Computed values

Crystal; Space group; Case; Theory; Remark; Result
Mg3Au2In; Pmc21; (110) facet, 4.0 Å film; hybrid DFT (HSE06); -; calculated band gap 0.00 eV
tetragonal palladium(II) oxide; P42/mmc; oxygen-site nitrogen, 1 in 16; DFT-PBEsol; -; ΔE_sub 1.66 eV
MnVFe16Pd6; Fmmm; -; DFT-PBEsol; doubtful; magnetic moment per atom 1.85 Bohr magnetons per atom
Sc4InBiN2; P-6m2; neutral Sc vacancy (site 1 of 2), 32-atom cell; DFT-PBEsol; -; density of electronic states g(E) within roughly 0.4 eV on either side of the Fermi level 0.484 states/eV per atom
CuAlSTe; Cc; (010) surface, 15.9 Å film; DFT (r2SCAN); -; calculated minimum vertical band gap 1.474 eV
FeBi2; I4/mcm; (101) facet, 8.7 Å film; PET-OMat-S (machine-learned potential); -; specific surface energy 0.33 J m-2
CoPt2; Cmcm; (001) facet, 5.7 Å film; DFT (r2SCAN); -; WF 5.26 eV
HgMnF6; R-3; neutral F interstitial, 32-atom cell; DD-r2SCANH; doubtful; calculated largest Eg near the Fermi energy 4.985 eV